According to HSE06, HfSeS [P21/m] has a calculated band gap of 1.43 eV.